Computed values

When missing O atom with 2 H atoms added, near the boundary of amorphous Al₂O₃ on amorphous InGaZn₄O₇ (0.2 Å into the amorphous InGaZn4O7 from interface 2) is calculated with TASK (remark: one site in one model; a metastable level in HSE06; includes a wider rearrangement of the stack; the same calculation in HSE06 missed its lab check), the transition level above valence band of amorphous InGaZn4O7 (+1/0) is 1.47 eV.
We ran HISS on an O vacancy next to 2 substitutional N on 2 neighboring O sites, near the interface of amorphous HfO₂ on amorphous InGaZn₄O₇ (0.6 Å into the amorphous InGaZn4O7 from interface 1) (remark: one site in one model; a metastable level in HSE06; a nearby site is lower; a lower state of another sort isn't counted; the defect moves or rebonds away from this site; includes a wider rearrangement of the stack; an unsure charge correction; the same calculation in HSE06 missed its lab check) and found that its transition level above valence band of amorphous InGaZn4O7 (+3/+2) is 1.25 eV.